LAK run on tetragonal strontium lanthanum gallate (SrLaGaO4) (#107), (100)-oriented surface, 7.7-Å-thick slab (remark: doubtful: it includes the strain energy of another functional's geometry) finished: γ_surf = 1.15 J/m^2
PET-MAD-S 1.6 (machine-learned potential) run on zircon-type yttrium vanadate, (100)-oriented surface, 7.1-Å-thick slab finished: γ_surf = 0.62 J/m^2
CHGNet 0.3.0 (machine-learned potential) run on rhombohedral Pb2SSe (#166), (11-20)-oriented surface, 4.2-Å-thick slab finished: γ_surf = 0.14 J/m^2
MACE-MPA-0 (machine-learned potential) run on tetragonal Sc2GaN3 (#139), (001)-oriented surface, 13.2-Å-thick slab finished: γ_surf = 1.08 J/m^2
MACE-MPA-0 (machine-learned potential) run on Ba2YNbO6 (Fm-3m), (110) surface, 9.0 Å film finished: γ_surf = 1.24 J/m^2
PBEsol run on Au (Fm-3m), (001) surface, 6.1 Å film finished: γ_surf = 1.22 J/m^2; vs expt.: Au (Fm-3m): mean surface energy 1.41 J/m² (at melting point, in vacuum, zero creep)
PBEsol run on hexagonal NaBeAs (#194), (11-20)-oriented surface, 3.8-Å-thick slab finished: γ_surf = 0.84 J/m^2
CHGNet 0.3.0 (machine-learned potential) run on trigonal CaCd2As2 (#164), (11-20)-oriented surface, 8.9-Å-thick slab finished: γ_surf = 0.29 J/m^2
MACE-MPA-0 (machine-learned potential) run on elemental bismuth-I, (11-20)-oriented surface, 4.6-Å-thick slab finished: γ_surf = 0.24 J/m^2; vs expt.: Bi (phase not stated): mean surface energy 0.55 J/m² (523 K)
PBE run on cubic ReSTe (#216), (001)-oriented surface, 5.0-Å-thick slab (remark: doubtful: it includes the strain energy of another functional's geometry) finished: γ_surf = 0.51 J/m^2
PBE run on GeSe2 (I-42d), (110) surface, 15.0 Å film finished: γ_surf = 0.40 J/m^2
PET-MAD-S 1.6 (machine-learned potential) run on tetragonal LaCuSb2 (#129), (100)-oriented surface, 6.5-Å-thick slab finished: γ_surf = 0.84 J/m^2
PET-MAD-S 1.6 (machine-learned potential) run on FeB-type YNi (#62), (010)-oriented surface, 6.1-Å-thick slab finished: γ_surf = 1.43 J/m^2
r2SCAN run on tetragonal RhPb2 (#140), (101)-oriented surface, 11.2-Å-thick slab (remark: doubtful: it includes the strain energy of another functional's geometry) finished: γ_surf = 0.61 J/m^2
PBEsol run on monoclinic InGaS3 (#8), (010)-oriented surface, 7.6-Å-thick slab (remark: doubtful: it includes the strain energy of another functional's geometry) finished: γ_surf = 0.22 J/m^2
LDA run on orthorhombic GaAl2As3 (#44), (010)-oriented surface, 12.2-Å-thick slab (remark: doubtful: it includes the strain energy of another functional's geometry) finished: γ_surf = 0.92 J/m^2